Q: What does r²SCAN give for an O atom (bonded to 1 In and 3 Zn; 1.61 Å from the defect) at interstitial H (charge -1; as a hydroxyl; nearest metals In at 2.2 Å, Zn at 2.4 Å, Zn at 2.5 Å, In at 2.5 Å and In at 2.9 Å) in amorphous In-Ga-Zn oxide (In:Ga:Zn = 5:1:6) (remark: such values missed their lab check; a learned potential made the glass; metals trap two of the electrons, and in HSE06 such forms are almost never as stable as charge +1; includes a lasting rearrangement of the glass)?
A: The nuclear quadrupole coupling constant C_Q of ¹⁷O is -0.70 MHz and the EFG tensor asymmetry is 0.41.

Task: estimate the r2SCAN-D4//ωB97X-D3(BJ) result for the reaction FeCl(CO)2(g) + e⁻ → FeCl(CO)⁺(g) + CO(g) + 2e⁻ (remark: not checked against measurements; a ground state's spin is unsure).
Answer: thermochemical threshold at 0 K 9.63 eV

Task: estimate the HSE06-D3(BJ)//r2SCAN+rVV10 result for the reaction O-SiMe3* + SiH2Cl2 → O-SiH2Cl* + SiMe3Cl (inhibitor's displacement; following O-H* + SiMe3(NMe2) → O-SiMe3* + HNMe2; the grafted Si is bonded to one O of the surface) on silanol-terminated SiO2(101) in the α-cristobalite structure, αOH = 4.9 OH/nm² (single silanols only) (surface supercell of 1.63 nm²) (remark: not checked against measurements; other bonds change too).
Answer: E(separated products) − E(separated reactants) 0.10 eV, E(adsorbed products) − E(separated reactants), before desorption -0.35 eV and desorption energy E_des (gaseous product) 0.45 eV

Q: What does LAK on r2SCAN geometries give for a Zn atom (bonded to 4 O; to 5 O without the defect; 3.82 Å from the defect) at an O vacancy (charge +2; the missing O was bonded to 1 In, 1 Ga and 1 Zn; nearest metals Zn at 2.1 Å, In at 2.5 Å, Ga at 3.0 Å, Ga at 3.1 Å and Ga at 3.5 Å) in amorphous InGaZnO4 generated with a cooling rate of 270 K/ps (remark: such values missed their lab check; a learned potential made the glass)?
A: The ⁶⁷Zn quadrupolar coupling constant C_Q is -20.6 MHz.

Q: What does PBEsol + Boltzmann transport give for Cl adsorbed on Mo/Si-terminated A15 Mo3Si(100) (one atom per surface cell) (cell cross-section parallel to the surface: 95 Å²) (remark: the same calculation in r2SCAN missed its lab check on pure metals)?
A: The 1 − p, with p the Fuchs specularity parameter (0 for specular reflection) is 0.345, the surface-scattering contribution to the resistivity–thickness product per surface, thick-film limit, averaged over current directions is 6.85 μΩ cm nm, the surface-scattering resistivity × thickness per surface of a thick film, for transport along the more conductive of two perpendicular surface axes is 6.73 μΩ cm nm, the additional resistivity × thickness (Δρ·t) due to one surface of a thick film, with current flowing along the higher-resistance of two perpendicular surface axes is 6.97 μΩ cm nm, the effective diffuse-scattering area per defect is 21.6 Å² and the Δ(ρt) relative to the clean surface, per defect per nm² is 4.28 μΩ cm nm.

Task: estimate the HSE06 on r2SCAN geometries result for InGaZnO4 (R3m) with Zr on 25% of the Ga sites (3.1×10²¹ cm⁻³) (crystal with Ga and Zn in separate layers, periodic array of neutral dopants, at the undoped r2SCAN lattice, no spin-orbit coupling) (remark: not checked against measurements).
Answer: mean energy Ed − Ev of the Zr-derived d level within the conduction band 6.42 eV, bottom of the Zr d level in the conduction band, measured from the valence band maximum 5.95 eV, maximum energy of the Zr d band within the conduction band (VBM = 0) 6.76 eV, fractional occupancy f of the Zr d resonance in the conduction band 0.0 % and proportion of the zirconium d level in the conduction band residing on zirconium 59 %

Task: estimate the r²SCAN result for a Zn atom (bonded to 4 O; to 3 O without the defect; 2.67 Å from the defect) at an O vacancy (charge +2; the missing O was bonded to 1 Ga and 2 Zn; nearest metals Zn at 2.3 Å, Zn at 2.6 Å, Zn at 2.7 Å, Zn at 2.7 Å and Ga at 3.1 Å) in amorphous Ga-Zn oxide (Ga:Zn = 1:5) (remark: not checked against measurements; a learned potential made the glass; includes a lasting rearrangement of the glass; without the cell's charged background, about 0.2 eV higher per unit of positive charge; with the core hole its sign may differ).
Answer: initial-state Zn 1s core-level binding energy shift relative to the Zn average in the defect-free film 0.95 eV and change in the atom's initial-state Zn 1s binding energy on introducing the defect -0.29 eV

Task: estimate the LDA on r2SCAN+rVV10 geometries result for a substrate-free ZrO2 film 8 cation layers thick, cut parallel to the (112) plane of the tetragonal P42/nmc crystal (Miller indices referred to a 3.6 × 3.6 × 5.2 Å cell, 3 NH3 adsorbed per 37 Å² surface cell on each side) (remark: not checked against measurements; it may have no barrier to the lower form; some molecules are loosely bound and turn easily; sensitive to the arrangement of H; only metastable).
Answer: absolute vacuum-level difference between the two surfaces 0.00 eV

Q: What does optB88-vdW//r2SCAN+rVV10 give for an inhibitor layer of diethyl sulfide (bound by Et2S → C2H5S* + C2H5*) on clean ruthenium (0001) surface (supercell area of 1.57 nm²) (remark: r2SCAN+rVV10 missed its lab check on layers' densities and losses; this form may be reached only by further steps)?
A: The saturation uptake per unit area, until sites run out or further molecules gain over 1.7 eV less than the first is 3.2 molecules per nm².

Q: What does rev-vdW-DF2 give for the band of the C-H stretch of CH3 bonded to N (the highest in wavenumber of 4 such; one mode per cell) at the reacting site after the step N-H* + Hf(NEtMe)4 → N-Hf(NEtMe)3* + HNEtMe on (0001) surface of β-Si3N4 bearing 6.0 NH2 and 6.0 NH per square nanometer (simulation cell of 1.5 nm²) (remark: not checked against measurements; the product may have lower forms)?
A: The surface-normal component of the infrared intensity per cell is 2.0 km/mol.

Task: estimate the ωB97M(2) with measured sublimation enthalpies result for the net reaction MoCl4(gas) + 4 HI(gas) → Mo(solid) + 2 I2(gas) + 4 HCl(gas) (remark: the same calculation in ωB97M-V missed its lab check).
Answer: heat of reaction at 298 K (ΔH) 0.02 eV

Task: estimate the HSE result for a vacant zirconium site in zircon (ZrSiO4) (charge +1, spin 1/2, about C1 symmetry, nucleus: Si with 4 O at 1.62 to 1.63 Å, 3.47 Å from the atom with the most spin) (remark: the state is in doubt; the isotropic part lacks core polarization).
Answer: isotropic hyperfine constant a(²⁹Si) 0.93 MHz and ²⁹Si anisotropic hyperfine parameter b (with A∥ = a + 2b) -0.38 MHz